triclinic H3O9P7 (No. 2)
functional: r²SCAN
net spin moment: 0.00 Bohr magnetons per atom

rhombohedral As2CdK4 (No. 166)
functional: r²SCAN+rVV10
D_calc: 2.64 g/cm^3
energy above the convex hull of competing phases: -27 meV atom⁻¹
energy of cohesion: 2.12 eV atom⁻¹